DFT results

At the rev-vdW-DF2 level, the reaction Mo(CH3)F5* + H* → MoF5* + CH4* on Mo(111) (remark: a much lower path may exist; further bonds break past the saddle) shows a breaking Mo-C bond distance at the TS of 2.24 Å, a forming C-H bond distance at the TS of 1.66 Å, an imaginary frequency of the transition state (magnitude, rigid slab) of 363 cm⁻¹, a total net Bader charge of the adsorbed species in the TS geometry of -1.99 e and a ZPE correction to Ea,fwd of 0.05 eV.